First-principles data

* bare a-InGaZnO4, surface Zn atom (bonded to 3 O, and to O of the adsorbate; 1.8 Å below the adsorbate-free surface's top heavy atom) beside intact adsorbed dicobalt hexacarbonyl tert-butylacetylene, coverage 0.86 per nm²: HSE06 ΔSCF on r²SCAN+rVV10 geometries (remark: its lab check passed, but had no case like this; one small patch, and a learned potential made the glass) zinc 2p3/2 core-electron binding energy shift (ΔCEBE) from the same level in the substrate 0.63 eV